Calculated properties

Within RPBE//rev-vdW-DF2, CH3C(O)2CHC(CH)O* + O* -> CH3C(O)2CHC(C)O* + OH* on Ru (10-11) (remark: not checked against measurements) is found to have a reaction energy (each species adsorbed separately) of 0.10 eV.
Within optB88-vdW//r2SCAN+rVV10, the reaction MoO2Cl2 → MoO2Cl* + Cl* at a full inhibitor layer of benzaldehyde (bound by benzaldehyde → C7H5O* + ½ H2; 2.0 per nm²), less one molecule per cell, on Mo(110) (clean surface) (simulation cell cross-section 1.54 nm²) (remark: not checked against measurements) is found to have a reaction energy (from the separated reactants to the adsorbed products) of -4.46 eV.
the reaction Ir(CH2CHCCH2)(Cp)* → Ir(Cp)* + CH2CHCCH2* on Ir(111) was studied in RPBE//rev-vdW-DF2 (remark: this method puts whole depositions too far uphill), where its reaction energy (each species adsorbed separately) equals -0.51 eV.
The etch step *ReF + *F → ReF2(g) (the Re is an adatom, and takes F from the terrace) on Re(0001) with 3.8 F per nm² on its terrace (1.05 nm² cell) was studied in rev-vdW-DF2//r2SCAN+rVV10 (remark: not checked against measurements; the open-shell product is less sure), where its reaction energy (to the separated products) equals 5.40 eV, its desorption energy of the gaseous product equals 5.70 eV and its desorption energy of the gaseous product (from its lowest adsorbed form found) equals 5.82 eV.
the conversion of ZnF* + H* to Zn* + HF* over the rhodium (111) surface was studied in rev-vdW-DF2 (remark: this method puts whole depositions too far uphill), where its reaction energy (each species adsorbed separately) equals 0.79 eV.
Within HSE06-D3(BJ)//r2SCAN+rVV10, the etch step (*O)3Si(CH3) + HF(g) + H2O(g) → (*O)2SiF(CH3) + *OH + H2O(g) (HF breaking the Si-O back bond, with H2O as the proton's relay) on a-SiO2 with 4.1 Si-CH3 groups/nm² (Si site, reactant r(Si-O) = 1.61, 1.64, 1.66 Å and r(Si-C) = 1.84 Å, rupture of the 1.66 Å bond, A_cell = 1.45 nm²) (remark: not checked against measurements; may include the release of crowding strain; one patch of a glass that a learned potential made; one site of one small amorphous model) is found to have a reaction energy (from the separated reactants to the separated products) of -1.56 eV and a reaction energy (from the separated reactants to the adsorbed products, before desorption) of -2.21 eV.
Within RPBE//r2SCAN+rVV10, the reaction Ge2H5* → GeH2* + GeH3* (decomposition of an adsorbed fragment; the group's GeH3 moves to a surface Si atom that is two bonds from its site, and its Ge atom bonds to a surface Si atom that is three or more bonds from its site) at the two atoms of one dimer (Si-Ge2H5 and Si-H) on otherwise clean Si(001)-2×1 (2.36 nm² cell) (remark: not checked against measurements; the surface rearranged as it relaxed) is found to have a reaction energy (to the product, at the best site found) of -0.77 eV.
The reaction PH2(tBu) → PH2* + tBu* (PH2(tBu) = (tert-butyl)phosphine) on clean Si0.5Ge0.5(100)-p(2×2) with buckled dimers (simulation cell cross-section 1.22 nm²) was studied in optB88-vdW//r2SCAN+rVV10 (remark: not checked against measurements; one random arrangement of the alloy), where its reaction energy (from the separated reactants to the adsorbed products) equals -1.61 eV.